HSE06 on r2SCAN+rVV10 geometries predicts that polar Pca2₁ ZrO$_{2}$ containing Lu on 6.25% of cation sites together with compensating O-site vacancies on 1.56% of O sites (epitaxially strained to the (111) plane of the polar phase at -2% biaxial strain, in its own lowest-energy orientation, single Zr$_{30}$Lu$_{2}$O$_{63}$ SQS) (remark: not checked against measurements) has an offset of the highest occupied level from that of the polar Pca2_1 film, aligned at the anions of 0.00 eV and a CBO with respect to the polar Pca21 film, aligned at the anions of 0.00 eV.
DFT-r2SCAN predicts that a Cu interstitial defect in alpha-Al$_{2}$O$_{3}$ (#167) (charge state +2, 1 unpaired electron) has a Cu self-force constant along the softest principal axis of 15.0 eV/Å², an on-site force constant of Cu along the intermediate principal axis of 19.7 eV/Å² and an on-site force constant of Cu along the stiffest direction of 29.5 eV/Å².
optB88-vdW//rev-vdW-DF2 gives the reaction Co(iPr-amd)2* → Co(iPr-amd)* + iPr-amd* on Si-terminated CoSi2(111) precovered with 2.0 N(CH3)2 per nm² (1.49 nm² cell, iPr-amd: N,N'-diisopropylacetamidinate) (remark: the same calculation in rev-vdW-DF2 missed its lab check on clean surfaces' barriers; a lower path may have been missed; only an estimate, as no saddle converged) a reaction barrier measured from the adsorbed reactant of 0.63 eV and a transition-state energy referenced to the vapour-phase reactant of -1.15 eV.
HSE06//r2SCAN+rVV10 predicts that the removal of one surface atom as SiH3(g) on 4H-SiC(000-1), with one H on each top C atom, after adsorbing 12.2 H per nm² (0.98 nm² cell) (remark: not checked against measurements; a rebuilt layer, which a real surface needn't reach; an upper bound; on the hexagonally stacked one of this polytype's two terraces) has a minimum removal energy over the sites sampled, any ligands coming from the surface of 3.19 eV.
r2SCAN-D4//ωB97X-D3(BJ) gives the gas-phase ion-pair formation e⁻ + Co(CO)(NO)(PMe3) → Co(CO)(NO)⁻ + PMe3⁺ + e⁻ (remark: not checked against measurements) a thermodynamic energy threshold E$_{thr}$ at 0 K of 7.91 eV.
ωB97X-D3(BJ) gives the reaction of TiBr$_{3}$F with HF to form TiBr$_{2}$F$_{2}$ and HBr in the gas phase a Ti–Br interatomic distance for the bond that reacts in the first reactant of 2.31 angstrom, a Mayer bond order of the reacting Ti-Br bond in the first reactant of 1.20, a Hirshfeld stockholder charge of the first reactant's titanium atom of 0.43 e, a second reactant's reacting H–F bond length of 0.93 angstrom and a Mayer bond order in reactant 2 of the H–F bond involved in the reaction of 0.97.
HSE06 on r2SCAN+rVV10 geometries gives monoclinic (P21/c) ZrO2 with uncompensated vacancies on 3.12% of the O sites (clamped to the polar phase's (001) plane at +2% biaxial strain, in its own lowest orientation, Zr32O62 cell) (remark: not checked against measurements) an offset of the highest occupied level from that of the polar Pca2_1 film, aligned at the anions of 0.57 eV and a CBO with respect to the polar Pca21 film, aligned at the anions of 0.02 eV.
DFT-r2SCAN predicts that an H atom (of a hydroxyl; nearest O at 0.995 and 1.71 Å; its O has Ga at 1.89 Å (which has 4 O), Zn at 2.10 Å (3 O), Zn at 2.44 Å (5 O)) at an O vacancy holding two H (charge +2; as one H on metal and a hydroxyl; the missing O was bonded to 4 Zn; nearest metals Zn at 1.9 Å, Zn at 2.0 Å, Zn at 2.4 Å, Zn at 2.7 Å and Zn at 3.5 Å) in non-crystalline Ga-Zn oxide of metal composition Ga:Zn = 1:5 (remark: such values missed their lab check, which had only other elements; a learned potential made the glass) has a NQCC C_Q for ²H of 0.201 MHz and an asymmetry parameter η of the electric field gradient tensor of 0.04.